Computed values

Si dangling bond (backed by three Si) with added F near the interface of nitrided SiO2 on Si(001), 1.4 Å from interface 1 on the Si side | r2SCAN (remark: one site in one model; the site was built around H, so may be tight; a lower structure may be missing; not checked against measurements) | binding energy (positive if bound) relative to interstitial F 8.7 Å into the Si (Fermi level at the VBM of Si) 2.64 eV | binding energy (positive if bound) relative to interstitial F 8.7 Å into the Si (Fermi level at mid-gap of Si) 3.02 eV | binding energy (positive if bound) relative to interstitial F 8.7 Å into the Si (Fermi level at the CBM of Si) 2.84 eV